Simulation summary

When the (100) surface plane of tetragonal Ti6C2N in P4_2/mnm (slab thickness = 9.9 Å) is calculated with MS-PBEl, the work function Φ is 2.8 eV.